Simulation summary

| formula | symmetry | case | theory | remark | result |
|---|---|---|---|---|---|
| baddeleyite-type hafnium(IV) oxide | - | Fe interstitial, spin magnetic moments of 2 and 1 μB in charge states 0 and -1, respectively | DD-r²SCAN | a lower electronic state was found; such values missed their lab check | energy released on relaxing charge state 0 from the equilibrium geometry of charge state -1 to its own 0.85 eV; mean number of phonons emitted (Huang–Rhys factor) on relaxing in charge state 0 from the charge -1 geometry 32; energy of the effective phonon mode at charge 0, 1D configuration coordinate for the 0/-1 transition 20 meV; energy released on relaxing charge state -1 from the equilibrium geometry of charge state 0 to its own 1.10 eV; mean number of phonons emitted (Huang–Rhys factor) on relaxing in charge state -1 from the charge 0 geometry 36; energy of the effective phonon mode at charge -1, 1D configuration coordinate for the 0/-1 transition 25 meV |
| alpha-aluminum(III) oxide | - | C–vacancy complex (C_Al–V_O), spin magnetic moments of 1 and 0 μB in charge states +2 and +1, respectively | HISS | one charge is never the lowest (negative U); a lower electronic state was found; such values missed their lab check | energy released on relaxing charge state +2 from the equilibrium geometry of charge state +1 to its own 2.74 eV; energy released on relaxing charge state +1 from the equilibrium geometry of charge state +2 to its own 3.50 eV |
| rutile titanium(IV) oxide | P42/mnm | substitutional Rh impurity at the Ti site, total magnetization 2 μB (charge +1) and 1 μB (charge 0), defect in a metastable atomic configuration at charges +1 and 0 | HISS | depends on the cell's size; such values missed their lab check | energy released on relaxing charge state +1 from the equilibrium geometry of charge state 0 to its own 0.78 eV; mean number of phonons emitted (Huang–Rhys factor) on relaxing in charge state +1 from the charge 0 geometry 17; energy of the effective phonon mode at charge +1, 1D configuration coordinate for the +1/0 transition 36 meV; energy released on relaxing charge state 0 from the equilibrium geometry of charge state +1 to its own 0.87 eV; mean number of phonons emitted (Huang–Rhys factor) on relaxing in charge state 0 from the charge +1 geometry 20; energy of the effective phonon mode at charge 0, 1D configuration coordinate for the +1/0 transition 35 meV |
| wurtzite ZnO | P63mc | vacancy of O next to a vacancy of Zn, net spin 1 μB at charge +1 and 0 μB at charge 0 | DFT (r2SCAN) | one charge would lose its carrier to a band; such values missed their lab check | energy released on relaxing charge state +1 from the equilibrium geometry of charge state 0 to its own 0.26 eV; mean number of phonons emitted (Huang–Rhys factor) on relaxing in charge state +1 from the charge 0 geometry 5.1; energy of the effective phonon mode at charge +1, 1D configuration coordinate for the +1/0 transition 23 meV; energy released on relaxing charge state 0 from the equilibrium geometry of charge state +1 to its own 0.28 eV; mean number of phonons emitted (Huang–Rhys factor) on relaxing in charge state 0 from the charge +1 geometry 5.6; energy of the effective phonon mode at charge 0, 1D configuration coordinate for the +1/0 transition 27 meV |
| 4H-carborundum | - | S–vacancy complex (S_C–V_Si), hk configuration, Si(h) and C(k) sites, total magnetic moment 1 μ_B for q = +1 and 2 μ_B for q = 0 | DD-r²SCAN | the spin is unsure; may be a broken-symmetry spin state; such values missed their lab check | energy released on relaxing charge state +1 from the equilibrium geometry of charge state 0 to its own 0.41 eV; mean number of phonons emitted (Huang–Rhys factor) on relaxing in charge state +1 from the charge 0 geometry 6.3; energy of the effective phonon mode at charge +1, 1D configuration coordinate for the +1/0 transition 59 meV; energy released on relaxing charge state 0 from the equilibrium geometry of charge state +1 to its own 0.33 eV; mean number of phonons emitted (Huang–Rhys factor) on relaxing in charge state 0 from the charge +1 geometry 5.1; energy of the effective phonon mode at charge 0, 1D configuration coordinate for the +1/0 transition 55 meV |
| HfZrO4 | Pc | N on O's site, on the O site with 2 Hf + 2 Zr neighbours at a mean 2.19 Å, and after taking an electron on the O site with 2 Hf + 2 Zr neighbours at a mean 2.19 Å, net spin 0 μB at charge +5 and 1 μB at charge +4, in a metastable form at charge +4 | DFT (r2SCAN) | it has rearranged away from the named sites; one charge is never the lowest (negative U); an unsure charge correction; a lower structure may be missing; from an extrapolated curve; such values missed their lab check | energy released on relaxing charge state +5 from the equilibrium geometry of charge state +4 to its own 1.13 eV; energy released on relaxing charge state +4 from the equilibrium geometry of charge state +5 to its own 4.61 eV |
| diamond cubic Si | Fd-3m | Ge on Si's site next to interstitial Si, net spin 1 μB at charge +1 and 0 μB at charge 0, in a metastable form at charge 0 | DD-r²SCAN | one charge is never the lowest (negative U); it has rearranged away from the named sites; such values missed their lab check | energy released on relaxing charge state +1 from the equilibrium geometry of charge state 0 to its own 0.46 eV; energy released on relaxing charge state 0 from the equilibrium geometry of charge state +1 to its own 0.22 eV |
| w-aluminium nitride | - | substitutional Os impurity at the Al site, spin magnetic moments of 1 and 0 μB in charge states +2 and +1, respectively | hybrid DFT (HSE06) | such values missed their lab check | energy released on relaxing charge state +2 from the equilibrium geometry of charge state +1 to its own 0.66 eV; mean number of phonons emitted (Huang–Rhys factor) on relaxing in charge state +2 from the charge +1 geometry 13; energy of the effective phonon mode at charge +2, 1D configuration coordinate for the +2/+1 transition 40 meV; energy released on relaxing charge state +1 from the equilibrium geometry of charge state +2 to its own 0.68 eV; mean number of phonons emitted (Huang–Rhys factor) on relaxing in charge state +1 from the charge +2 geometry 14; energy of the effective phonon mode at charge +1, 1D configuration coordinate for the +2/+1 transition 41 meV |
| indium gallium zinc oxide | P2/m | Mg–N complex (Mg_Zn–N_O), ordered cation arrangement, at the O site with 2 Ga and 2 Zn nearest neighbours, mean distance 1.99 Å, net magnetization 1 μB in charge state +2 and 0 μB in charge state +1, metastable structure in charge state +1 | HISS | one charge is never the lowest (negative U); the pair isn't bound at some charges; such values missed their lab check | energy released on relaxing charge state +2 from the equilibrium geometry of charge state +1 to its own 1.41 eV; mean number of phonons emitted (Huang–Rhys factor) on relaxing in charge state +2 from the charge +1 geometry 33; energy of the effective phonon mode at charge +2, 1D configuration coordinate for the +2/+1 transition 39 meV; energy released on relaxing charge state +1 from the equilibrium geometry of charge state +2 to its own 1.45 eV; mean number of phonons emitted (Huang–Rhys factor) on relaxing in charge state +1 from the charge +2 geometry 36; energy of the effective phonon mode at charge +1, 1D configuration coordinate for the +2/+1 transition 37 meV |
| α-quartz germanium(IV) oxide | - | Ge vacancy, net spin moment: 0 μB for charge 0, 1 μB for charge -1, metastable defect configuration for charge 0 | HISS | a lower electronic state was found; it has rearranged away from the named sites; one charge is never the lowest (negative U); from an extrapolated curve; such values missed their lab check | energy released on relaxing charge state -1 from the equilibrium geometry of charge state 0 to its own 5.43 eV |
| hafnon (hafnium(IV) silicate) | - | substitutional N impurity at the O site, spin magnetic moments of 0 and 1 μB in charge states +1 and 0, respectively | DFT (r2SCAN) | one charge is never the lowest (negative U); the same atoms are lower as another defect; the spin is unsure; a lower electronic state was found; such values missed their lab check | energy released on relaxing charge state +1 from the equilibrium geometry of charge state 0 to its own 1.25 eV; energy released on relaxing charge state 0 from the equilibrium geometry of charge state +1 to its own 4.63 eV |
| wurtzite GaN | P63mc | Li on Ga's site next to interstitial Be, net spin 1 μB at charge +1 and 0 μB at charge 0 | HISS | it has rearranged away from the named sites; the same atoms are lower as another defect; such values missed their lab check | energy released on relaxing charge state +1 from the equilibrium geometry of charge state 0 to its own 0.76 eV; mean number of phonons emitted (Huang–Rhys factor) on relaxing in charge state +1 from the charge 0 geometry 19; energy of the effective phonon mode at charge +1, 1D configuration coordinate for the +1/0 transition 35 meV; energy released on relaxing charge state 0 from the equilibrium geometry of charge state +1 to its own 0.83 eV; mean number of phonons emitted (Huang–Rhys factor) on relaxing in charge state 0 from the charge +1 geometry 20; energy of the effective phonon mode at charge 0, 1D configuration coordinate for the +1/0 transition 38 meV |
| cubic cadmium(II) telluride | - | substitutional Ru impurity at the Cd site, net spin moment: 1 μB for charge +1, 2 μB for charge 0, metastable defect configuration for charge 0 | hybrid DFT (HSE06) | such values missed their lab check | energy released on relaxing charge state +1 from the equilibrium geometry of charge state 0 to its own 0.28 eV; mean number of phonons emitted (Huang–Rhys factor) on relaxing in charge state +1 from the charge 0 geometry 32; energy of the effective phonon mode at charge +1, 1D configuration coordinate for the +1/0 transition 8 meV; energy released on relaxing charge state 0 from the equilibrium geometry of charge state +1 to its own 0.29 eV; mean number of phonons emitted (Huang–Rhys factor) on relaxing in charge state 0 from the charge +1 geometry 32; energy of the effective phonon mode at charge 0, 1D configuration coordinate for the +1/0 transition 8 meV |
| low quartz (silicon(IV) oxide) | - | oxygen divacancy (V_O–V_O), net spin moment: 1 μB for charge +1, 0 μB for charge 0, metastable defect configuration for charge 0 | DD-r²SCAN | one charge is never the lowest (negative U); such values missed their lab check | energy released on relaxing charge state +1 from the equilibrium geometry of charge state 0 to its own 1.35 eV; mean number of phonons emitted (Huang–Rhys factor) on relaxing in charge state +1 from the charge 0 geometry 29; energy of the effective phonon mode at charge +1, 1D configuration coordinate for the +1/0 transition 38 meV; energy released on relaxing charge state 0 from the equilibrium geometry of charge state +1 to its own 1.37 eV; mean number of phonons emitted (Huang–Rhys factor) on relaxing in charge state 0 from the charge +1 geometry 27; energy of the effective phonon mode at charge 0, 1D configuration coordinate for the +1/0 transition 43 meV |